DFT results

Crystal, Space group, System, Functional, Electron affinity [eV]
NaNb3O8, Ibam, "(110) surface, ending in 2 O over O and Na2Nb2, from the bulk band edges", HSE06 hybrid DFT, 3.6